DFT results

compound & space group & case & expt. & theory & remark & result \\
\hline
Pt₂Cu & Cmcm, No. 63 & (001) slab, 9.7 Å slab & - & PET-OMat-S (machine-learned potential) & - & specific surface energy 1.88 J m⁻² \\
Ba2GeO2Te2 & P21/m & - & - & HSE & - & computed minimum direct band gap 1.522 eV \\
Pt₇Ag₅ & Pmm2, No. 25 & point defect Vac_Pt⁰ (site 2 of 5), supercell of 36 atoms, under platinum-rich conditions & - & vdW-DF & doubtful: it includes the strain energy of another functional's geometry & energy of formation 0.52 eV \\
SrAl₄O₇ & C2/c, No. 15 & point defect Hg_Al (site 1 of 2), 1 of 16 replaced & SrAl4O7 (C2/c): optical gap = 5.11 eV (powder, doped with 15% Dy3+, combustion synthesis, UV absorption) & HSE & - & computed largest gap near E_F 3.727 eV; computed energy gap between occupied and unoccupied states 1.499 eV; net μ_spin per cell 1 μ_B; maximum site-projected spin moment 0.231 μ_B \\
Mn₂CrCGe & I4/mcm, No. 140 & (100) slab, 5.2 Å slab & - & PBEsol+DMFT & - & computed VBM–CBM gap 0.00 eV \\
ordered Ga₀.₂₅Al₀.₇₅P₀.₇₅As₀.₂₅ & Pm, No. 6 & - & - & HSEsol & - & computed largest gap near E_F 1.923 eV; computed energy gap between occupied and unoccupied states 1.923 eV \\
PtNi2Si3 & R3m & neutral Si-on-Pt antisite, 24-atom cell, from the pure elements & - & PET-OMat-S (machine-learned potential) & - & energy of formation 0.65 eV \\
FeCo4Ge & C2/m & - & - & GGA-PBEsol & - & speed of sound (longitudinal, polycrystalline) 5.944 km s⁻¹; transverse elastic wave velocity in the polycrystal 2.976 km s⁻¹; elastic-constant Debye temperature T_D 448.7 K \\
SrLa3Au4 & P4/mmm & - & - & r²SCAN & - & density of states N(E) averaged over approximately E_F ± 0.4 eV 0.745 states/eV per atom \\
Mg2Cd3Se2Te3 & Cm & - & - & PBEsol+D3(BJ) & doubtful: it includes the strain energy of another functional's geometry & E_f -0.57 eV per atom \\
ordered In₀.₅Ga₀.₅Se & P6̄m2, No. 187 & point defect Pb_Ga (next to 1 In and 3 Se), 1 of 12 replaced & - & HISS & - & computed energy gap between occupied and unoccupied states 0.289 eV; maximum site-projected spin moment 0.119 μ_B \\
HfTeSe4 & C2/m & sheet, 3 layers & - & LDA & - & computed VBM–CBM gap 0.73 eV \\